First-principles data

pristine NiSi(010) in the Pnma setting with b as the smallest lattice parameter, Al atom (in C2H6Al; bonded to H and 2 C, and to 2 Ni of the surface) of reacted AlMe3 (split into C2H6Al (on Ni and Si) and CH3 (on Si)), coverage 0.89 per nm² | PBEsol ΔSCF on r2SCAN+rVV10 geometries (remark: its lab check passed, but had no case like this; the thin slab distorts; the surface is metastable, as it has a lower form; its calibration, in a metal, may not carry over; other products may be lower) | core-level Al 2p3/2 binding energy (from the Fermi level, calibrated to one measured line): 72.36 eV
an extra In atom in amorphous SiO2 with one OH group to six Si, charge +1, mean over cells | PBEsol on r2SCAN geometries (remark: not checked against measurements; the glass is a bond-switching model) | barrier to migrate 10 Å from its lowest site: 0.91 eV